* InGaZnO4 (amorphous), O atom (bonded to 1 Ga and 3 Zn; 3.15 Å from the defect) at an O vacancy (charge 0; the missing O was bonded to 3 In and 1 Zn; nearest metals In at 1.7 Å, Zn at 1.7 Å, In at 2.3 Å, In at 2.6 Å and Ga at 3.6 Å): DFT (r2SCAN) (remark: not checked against measurements; a learned potential made the glass; with the core hole its sign may differ) initial-state O 1s binding-energy shift (relative to its element's mean in the defect-free film) 0.81 eV, initial-state O 1s binding-energy shift (relative to the same atom without the defect) -0.19 eV